Computed values

With DFT-r2SCAN, we obtain for Sr2TiNbB8 (Immm) a ΔEf of -0.46 eV/atom.
Calculations on Ni5Sc4Zr (P4/mmm, tetragonal) with PET-OMat-S (machine-learned potential) yield a ΔEf of -0.47 eV/atom.
Calculations on ZrRuFeSn (P-43m) with DFT-r2SCAN yield a ΔEf of -0.32 eV/atom.
Calculations on Mo4CoGaSe8 (F-43m) with PET-OMat-S (machine-learned potential) yield a ΔEf of -0.43 eV/atom.
Calculations on Cr3Si4 (I4/mmm, tetragonal) with r2SCAN+rVV10 yield a ΔEf of -0.22 eV/atom.
With r2SCAN+D3(BJ), we obtain for a nanosheet of AlGaSe3 (Cmc21, orthorhombic) (1-layer) a ΔEf of -0.79 eV/atom.
Calculations on ZrFe4Si2 (P42/mnm) with MACE-MPA-0 (machine-learned potential) yield a ΔEf of -0.50 eV/atom.
Calculations on Mg5Pd6Sn (P2/m, monoclinic) with r2SCAN+rVV10 yield a ΔEf of -0.69 eV/atom.
With BEEF-vdW, we obtain for BiLaSbY (R3m, rhombohedral) a ΔEf of -1.06 eV/atom.
With r2SCAN+D3(BJ)-ATM, we obtain for YZnAsO (R-3m) a ΔEf of -2.06 eV/atom.
Calculations on NTi4 (Pm-3m, cubic) with DFT-HSE06 yield a ΔEf of -0.80 eV/atom.
With optPBE-vdW, we obtain for GeSc5Te4 (I4/m, tetragonal) (remark: doubtful: it includes the strain energy of another functional's geometry) a ΔEf of -1.13 eV/atom.
With SevenNet-l3i5+D3(BJ) (machine-learned potential), we obtain for In3GaAl2Te6 (Cm) a ΔEf of -0.27 eV/atom.
Calculations on Hf2Se3Te (Pm) with mBEEF (remark: doubtful: it includes the strain energy of another functional's geometry) yield a ΔEf of -1.26 eV/atom.
With DFT-HSE06, we obtain for Ir5NbTa4 (P4/mmm, tetragonal) (remark: doubtful: it includes the strain energy of another functional's geometry) a ΔEf of -0.71 eV/atom.
Calculations on Mg9Si5 (P63/m, hexagonal) with PET-OMat-S (machine-learned potential) yield a ΔEf of -0.10 eV/atom.